Simulation summary

With DFT (r2SCAN), we obtain for monoclinic MnAl2Si [#14] an elastic shear modulus of 85 GPa and an elastic modulus (E) of 209 GPa.
Calculations on LiSr2MgSn2 [P21/c] with DFT (r2SCAN) yield an elastic shear modulus of 23 GPa and an elastic modulus (E) of 57 GPa.
Calculations on LiLaAgTe4 [P4/nmm] with r²SCAN+rVV10 yield an elastic shear modulus of 10 GPa and an elastic modulus (E) of 27 GPa.
Calculations on Hf3ZrN4 [P63/mmc] with DFT (r2SCAN) yield an elastic shear modulus of 174 GPa and an elastic modulus (E) of 430 GPa.